Simulation summary

a-SiO2 (4.1 OH/nm²), band of the bend of CH bonded to two C and Hf (the 2nd highest in wavenumber of 6 such; one mode per cell) at the reacting site after the step O-H* + O-Hf(C5H5)(NMe2)2* → (O)2Hf(C5H5)(NMe2)* + HNMe2 (earlier: HfCp(NMe2)3 binds at O-H and loses NMe2 as HNMe2), 1.5 nm² cell by rev-vdW-DF2 (remark: not checked against measurements; one small patch, and a learned potential made the glass; the product may have lower forms) → integrated IR absorption intensity per cell, polarised along the surface normal 0.2 km/mol